The (010) surface plane of Ni2AuAg in C2/m (slab thickness = 4.2 Å) was studied in PET-OMat-S (machine-learned potential), where its surface energy σ equals 1.28 J/m².
Within LDA, neutral As on the Al site (next to 1 As and 3 Sb) in Al4As2SbP in R3m (32-site supercell) is found to have an average outward relaxation of the first-neighbor shell around the defect of 0.123 Å and a largest displacement of a host atom of 0.168 Å.
Ca substituting for Sr in fluorite-type SrCl2 in Fm-3m (1 in 16) was studied in r2SCAN, where its substitution energy equals 0.55 eV.
The (010) surface plane of ordered Ga0.25Al0.75N in Cm (slab thickness = 6.3 Å) was studied in PBE, where its mean nearest-neighbour distance equals 1.839 Å, its geometric slab thickness excluding atomic radii equals 4.812 Å and its shortest interatomic distance equals 1.794 Å.